Computed values

| Formula | Space group | Theory | Remark | Hole mass (harmonic mean over directions) [m_e] |
|---|---|---|---|---|
| Ti$_2$ZrSeS$_5$ | Cm | r2SCAN+rVV10 | - | 0.271 |
| Cl₄Cu₄I₂NaRb | Pm | HSE06 | doubtful | 2.280 |